## amorphous HfO2 with 6.7 OH per nm², tetrakis(dimethylamido)hafnium adsorbed on a full inhibitor layer of trimethoxy(propyl)silane (bound by Si(nPr)(OMe)3 + H* → SiC5H13O2* + CH4O; 2.5 per nm²), less one molecule per cell,, 1.19 nm² cell
transition-state theory on rev-vdW-DF2//r²SCAN+rVV10 results
remark: not checked against measurements; one patch of a glass that a learned potential made; with estimated vibrations
molecular desorption activation energy from the local Arrhenius slope at 250 °C: 0.68 eV
log10(k_des/s⁻¹) for molecular desorption at 150 °C: 11.0
log10(k_des/s⁻¹) for molecular desorption at 250 °C: 12.6

## a-SiO2/a-InGaZnO4 stack, Si atom (bonded to 1 H at 1.47 Å and 3 O at 1.61 to 1.66 Å; bonded to the added H; 1.6 Å into the amorphous SiO2 from the interface) at an O vacancy with added 2 H (charge +2; 1.0 Å into the amorphous SiO2 from the interface) in a stack
PBEsol ΔSCF on HSE06 geometries results
remark: atoms' shifts narrowly missed their lab check; one small model of the interface; includes a wider rearrangement of the stack; the frozen core made Si's shifts 12% too large in test molecules
EB(Si 2p, with defect) − EB(Si 2p, same atom without defect): -0.05 eV
Si 2p binding-energy shift excluding final-state screening, vs. the same atom with no defect: 0.06 eV
final-state component of the Si 2p CLS vs. the same atom in the defect-free cell: -0.11 eV

## dissociative electron attachment to gas-phase ReO2 yielding ReO⁻ + O
CCSD(T)//ωB97X-D3(BJ) results
remark: not checked against measurements
thermochemical threshold Eth(0 K): 5.17 eV

## chlorine-on-oxygen substitutional defect in amorphous indium-gallium-zinc oxide (In:Ga:Zn molar ratio of 1:1:4), O site, pre-defect bonds 1.85/1.85 Å to Ga and 1.92 Å to Zn, EF = EC, vs. ½Cl2 and ½O2
HISS results
remark: a learned potential made the glass; not checked against measurements; one site in one model
energy of formation for charge state +1: 2.88 eV

## monoclinic ZrO2 in P21/c symmetry with an Ce fraction of 6.25% on the cation sites, dopants occupying neighbouring cation planes in turn, the planes normal to c of the polar phase, fully relaxed Zr30Ce2O64 supercell
r²SCAN results
remark: not checked against measurements
one third of the trace of the optical dielectric tensor: 4.96

## clean (001) surface of C54-type TiSi2, acetic acid adsorbed, surface cell area 1.57 nm²
r²SCAN+rVV10 results
remark: includes a rearrangement of the surface; the slab has a lower form
change in the cell's dipole moment on adsorption (positive if its positive end points outward): 0.26 e Å
adsorption-induced work function change: -0.31 eV
ZPE correction to the adsorption energy: 0.04 eV
entropy of adsorption in the harmonic approximation at 250 °C and 1 bar: -221 J/(mol K)

## MoS2 monolayer with an F adatom density of 5.7 nm⁻², 1.40 nm² supercell
r²SCAN+rVV10 results
remark: a rebuilt layer, which a real surface needn't reach; its electronic state is in doubt
mean Bader charge before the modification, lifted surface S bonded to 1 F of the added atoms: -0.66 e
average Bader charge after modification on lifted surface S bonded to 1 added F: 0.61 e
average pre-modification S–Mo bond distance over the unbroken backbonds of lifted surface S coordinated to 1 added F: 2.403 angstrom
mean bond length after surface treatment for the retained back bonds to molybdenum of a lifted surface sulfur atom binding 1 added F: 2.675 angstrom

## the reaction SiH3OC(CH3)(CHC(CH3)(O))* → SiH2OC(CH3)(CHC(CH3)(O))* + H* on Mo(110)
rev-vdW-DF2 results
remark: this method missed its lab check; it probably has a faster way to split
energy of the activated complex relative to the reactant in the gas phase: -4.33 eV

## gas-phase reaction SbH2(NiPr2) → SbH2 + NiPr2
a collision-limit estimate on PBE0-D3(BJ) results
remark: not checked against measurements
log10 of the upper-bound first-order rate constant (s⁻¹) in the high-pressure limit at 200 °C: -1.6
log10 of the upper-bound first-order rate constant (s⁻¹) in the high-pressure limit at 300 °C: 2.0
log10 of the upper-bound first-order rate constant (s⁻¹) in the high-pressure limit at 400 °C: 4.4

## Al3Y in P63/mmc, Y_Al-V_Al pair
RPBE + transition-state theory with r²SCAN vibrations results
remark: the same calculation in r2SCAN missed its lab check on diffusion in compounds
log₁₀(Dd / cm² s⁻¹) of the defect itself at 300 °C, perpendicular to the c axis: -20.4

## amorphous In-Zn oxide (In:Zn = 1:2), O atom (of a hydroxyl; neighbours Zn at 2.07 Å (which has 4 O), In at 2.16 Å (5 O), In at 2.20 Å (6 O); H at 0.966 Å; 0.97 Å from the defect) at interstitial H (charge +1; as a hydroxyl; nearest metals Zn at 2.5 Å, Zn at 2.6 Å, In at 2.6 Å, In at 2.6 Å and Zn at 2.8 Å)
LAK on r²SCAN geometries results
remark: such values missed their lab check; a learned potential made the glass
¹⁷O QCC (C_Q): -7.14 MHz
asymmetry parameter η of the electric field gradient tensor: 0.24

## transition state in the aqueous cleavage of the Ge-H bond of GeH(GeH3)2-H (a cluster model of germanium) by HF2⁻, 2 further explicit waters, etchant at 1 mol/L, direct path with no adduct; at this point: Ge-F forms, Ge-H breaks and H transfer
B3LYP-D4/C-PCM results
Ge(central)–H(leaving) bond length: 1.935 angstrom
imaginary frequency (absolute value): 487 cm^-1
forming Ge–F bond distance: 2.006 angstrom
angle between the forming bond and the leaving-group bond: 174 deg

## amorphous 2:1:1 indium-gallium-zinc oxide, In atom (bonded to 6 O; 3.84 Å from the defect) at an O vacancy holding two H (charge +2; as one H on metal and a hydroxyl; the missing O was bonded to 2 In and 2 Zn; nearest metals Zn at 1.9 Å, In at 2.2 Å, In at 2.2 Å, Zn at 2.6 Å and Zn at 3.5 Å)
r²SCAN results
remark: not checked against measurements; a learned potential made the glass; without the cell's charged background, about 0.2 eV higher per unit of positive charge; with the core hole its sign may differ
initial-state In 1s core-level shift (CLS) from the mean In binding energy in the defect-free film: 0.03 eV
initial-state indium 1s core-electron binding energy minus that of the same atom without the defect: 0.15 eV

## tBuCOOH adsorbed on Ru(0001), with a quarter layer of O in hcp hollows (2×2), non-dissociative adsorption, θ = 0.99 nm⁻²
r²SCAN+rVV10 results
remark: not checked against measurements
energy of adsorption, negative when adsorption is favorable: -1.58 eV

## the reaction CH2CH* → CH2C* + H* on Co/Si-terminated CoSi2(110)
rev-vdW-DF2 results
remark: this method missed its lab check
forward activation barrier from the adsorbed reactant: 1.28 eV

## O3 on F-functionalized α-cristobalite SiO2(101) (4.9 F per nm²), non-dissociative adsorption, θ = 0.61 nm⁻²
r²SCAN+rVV10 results
adsorbate net charge from Bader analysis: 0.00 e
VL shift upon adsorption: -0.15 eV